First-principles data

Crystal	Symmetry	Case	Method	Remark	Result
TiRuNiAl	F-43m	-	r2SCAN	-	lowest optical phonon frequency at Γ (imaginary shown as negative) 200.5 cm-1; EPC constant λ 0.301; electron mean free path at 300 K 5.183 nm
In5IrLa	P4/mmm	-	SevenNet-l3i5 (machine-learned potential)	-	formation enthalpy -0.43 eV/atom
Al3P2As	I-4m2	-	WC	-	theoretical bandgap energy 1.37 eV
ordered In0.5Al0.5P0.25Sb0.75	P3m1	-	CAM-B3LYP	-	theoretical minimum direct energy gap 2.536 eV
CdI2-type silicon disulfide	-	ε_[11-20] = +1.5%, uniaxial	r2SCAN+D3(BJ)	-	elastic strain energy 2.437 meV atom⁻¹; uniaxial stress σ (positive in tension) 2.908 GPa
CsRbCd2Bi2	P4mm	-	r2SCAN	without LO-TO splitting	highest-frequency Γ mode without LO–TO splitting 123 cm-1
Mo5Ta	P2/m	ε_[100] = +1%, uniaxial	WC	-	electronic density of states near the Fermi level (within about 0.2 eV) 0.507 states/eV per atom; elastic strain energy 1.485 meV atom⁻¹; uniaxial stress σ (positive in tension) 2.825 GPa
Rh5Au	P4/mmm	on the lattice of Pt5Au	r2SCAN	without LO-TO splitting	highest-frequency Γ mode without LO–TO splitting 195 cm-1
TaVCSe2	P3m1	-	r2SCAN+SOC	doubtful: it includes the strain energy of another functional's geometry	formation enthalpy -0.82 eV/atom
K2MgGeCl6	R-3	-	r2SCAN+SOC	-	theoretical minimum direct energy gap 3.937 eV
Sc2SiTe	R-3m	-	PET-OMat-S (machine-learned potential)	without LO-TO splitting	highest-frequency Γ mode without LO–TO splitting 305 cm-1
LiIrBi2O6	R3	-	TM	-	V/N 12.3 A^3/atom